Simulation summary

We ran a mean-field microkinetic model on RPBE//rev-vdW-DF2 (worse than guessing on published processes) on thermal ALD of Ru on Ru(10-15) using Ru(chd)(CO)3 and H2 (doses: 10 Pa for 2 s then 100 Pa for 10 s, with 5 s purges, chd: 1,3-cyclohexadiene) (remark: this model missed its lab check; every site acts as a step edge in the model; the precursor already loosens a ligand as it lands; the model has no sink for the precursor's carbon, so any that stays limits growth; unlimited, CVD-like growth from an endless supply of gas; not yet steady) and found that its net number of Ru atoms deposited per unit area per cycle at 400 °C is 330 atoms/nm².